Computed values

crystal  space group  case  functional  remark  defect formation energy [eV]
Sc3Si2  P4/mbm  neutral Sc vacancy (4-fold site), 30-atom cell, Sc-rich  BEEF-vdW  doubtful: it includes the strain energy of another functional's geometry  2.45
hexagonal BN  #187  neutral point defect V_N (site 1 of 2), supercell size: 48 atoms, chemical potential limit: B-rich  r2SCAN+rVV10  -  5.35
TlCrF6  R-3  neutral F vacancy, 32-atom cell, from the pure elements  r2SCAN  -  3.86
trigonal NbW2SnS8  #156  neutral point defect V_S (site 4 of 8), 36 atoms per supercell, pure elements as reference  r2SCAN  doubtful: it includes the strain energy of another functional's geometry  2.34
Ge5Si5C2  P1  neutral C vacancy (next to 1 Ge and 3 Si), 24-atom cell, from the pure elements  r2SCAN  doubtful: a label or description may not fit the structure that was computed  -0.53
orthorhombic MnFe4Pt3Ni4  #47  neutral point defect V_Ni (next to 6 Fe, 2 Ni and 4 Pt), 48 atoms per supercell, pure elements as reference  r2SCAN+rVV10  doubtful: it includes the strain energy of another functional's geometry  1.88
monoclinic AgTl2CrCl6  #12  neutral point defect Cr_i, 30 atoms per supercell, pure elements as reference  PBEsol  -  1.67
trigonal ZnO  #156  neutral point defect O_i, supercell size: 30 atoms, chemical potential limit: O-rich  PBEsol  -  1.76
tetragonal Sc3Ir2Cu  #123  neutral point defect Ir_Sc (14-fold site), 24 atoms per supercell, pure elements as reference  r2SCAN  -  1.80
monoclinic Mg6Pd5Sn  #12  neutral point defect V_Pd (site 3 of 3), 24 atoms per supercell, pure elements as reference  r2SCAN  -  1.40
monoclinic Sr6N2OF3  #12  neutral point defect Cu_i, 36 atoms per supercell, pure elements as reference  SCAN+rVV10  doubtful: it includes the strain energy of another functional's geometry  2.43
tetragonal YMn2Ge2  #139  neutral point defect Ge_i, 25 atoms per supercell, pure elements as reference  HSE06  doubtful: it includes the strain energy of another functional's geometry  4.19